hexagonal GaN, Fᵢ–Sc_Ga center, charge -1, atom: F with 1 Sc at 1.97 Å, 2 Ga at 2.01 Å and 6 N at 2.32 to 2.47 Å, part of the defect by r2SCAN ΔSCF (remark: such values missed their lab check, which had only other elements) -> core-level F 1s binding-energy shift (relative to F on N's site at charge +2) -3.35 eV, initial-state part of the F 1s shift (relative to F on N's site at charge +2) -3.96 eV, final-state (screening) part of the F 1s shift (relative to F on N's site at charge +2) 0.61 eV